Al on Zn's site with added H near the interface of amorphous Al2O3 on amorphous InGaZn4O7, 0.1 Å into the amorphous InGaZn4O7 from interface 1 by DFT-r2SCAN (remark: one site in one model; the passivant doesn't stay bonded at the defect; its depth differs with its charge; not checked against measurements) => Eb (positive if bound) vs. interstitial H 6.9 Å into amorphous InGaZn4O7, EF at the valence band maximum of amorphous InGaZn4O7 -0.32 eV, binding energy relative to interstitial H 6.9 Å into amorphous InGaZn4O7, bound positive, midgap Fermi level of amorphous InGaZn4O7 -0.32 eV, H binding energy relative to interstitial H 6.9 Å into a-InGaZn4O7, positive if bound, EF at the CBM of a-InGaZn4O7 -0.32 eV